Simulation summary

(11-20)-oriented Nb3TaC4 surface in R-3m, 6.3-Å-thick slab / GGA-PBEsol (remark: doubtful) / N(E) within ~0.2 eV of EF: 0.455 states/eV per atom
(11-20)-oriented NbHfCN surface in R3m, 4.7-Å-thick slab / LDA (remark: doubtful) / N(E) within ~0.2 eV of EF: 0.437 states/eV per atom
Ta2PdS6 in C2/m, sheet, 1 layer / LDA / N(E) within ~0.2 eV of EF: 0.142 states/eV per atom
(110)-oriented BiPtHf surface in I4mm, 7.2-Å-thick slab / r²SCAN / N(E) within ~0.2 eV of EF: 0.670 states/eV per atom
Fe2TiZrH2 in Amm2 / GGA-PBE / N(E) within ~0.2 eV of EF: 0.765 states/eV per atom / spin polarization near the Fermi level: -17.31 % / largest local spin magnetic moment μ_spin: 0.326 Bohr magnetons
VHfSe4 in P2/m, ultrathin sheet, 1-layer-thick film / PBE+D3(BJ) / N(E) within ~0.2 eV of EF: 0.441 states/eV per atom / spin polarization near the Fermi level: 78.44 % / largest local spin magnetic moment μ_spin: 1.196 Bohr magnetons
ZrTe2 in P-3m1 / LDA / N(E) within ~0.2 eV of EF: 0.346 states/eV per atom / mean magnitude of the group velocity on the Fermi surface: 5.434 10⁵ m/s
(111)-oriented fcc Cd surface, 7.6-Å-thick slab / GGA-PBEsol (remark: doubtful: the k-mesh, or the interpolation on it, may be too coarse) / N(E) within ~0.2 eV of EF: 0.303 states/eV per atom